Computed values

Formula & Case & Theory & Remark & Stable charge across the gap of InAs [e] \\
\hline
an In dangling bond (backed by two As and two O) near the interface of Al2O3 on In-terminated InAs(001) & 1.0 Å into the InAs from interface 1, the upper cation-terminated (001) face of InAs against Al2O3 & HISS & one site in one model; shallow levels aren't counted & 1 \\